Crystal & Space group & Case & Functional & Remark & Result \\
\hline
K2O6RuTa & P4/mmm, #123 & - & r²SCAN & - & largest local moment 1.25 Bohr magnetons; spontaneous magnetization 0.00 T; energy change from FM to the most stable non-FM ordering -219 meV per magnetic atom \\
B2NiW & Pnma, #62 & temperature: 1600 & PET-MAD, by classical dynamics at 300 K & - & linear thermal expansion coefficient at room temperature from molecular dynamics with a universal interatomic potential 8.9 ×10⁻⁶ K⁻¹ \\
CaMnO2 & Fd-3m & - & r²SCAN & - & E_form -2.51 eV per atom \\
ClSZr & I-4m2, #119 & - & r²SCAN & - & net magnetic moment μ 0.00 μ_B/atom \\
Be2SiW2 & I4/mmm, #139 & - & r²SCAN & - & ρ 10.84 g/cm3; E_coh 5.21 eV per atom; total DOS at the Fermi energy 0.376 per eV per atom \\
MgSiY & P-62m, #189 & - & r²SCAN & - & largest local moment 0.25 Bohr magnetons; spontaneous magnetization 0.16 T; magnitude of the spin polarization at the Fermi level 6 %; energy change from FM to the most stable non-FM ordering 40 meV per magnetic atom \\
Cs2N2SZn3 & P-1, #2 & - & r²SCAN & - & ρ 4.31 g/cm3 \\
BiCrCs2S4 & R-3m, #166 & - & r2SCAN+rVV10 & the magnetic order is undecided & largest local moment 3.00 Bohr magnetons; spontaneous magnetization 0.17 T; energy change from FM to the most stable non-FM ordering 0.0 meV per magnetic atom \\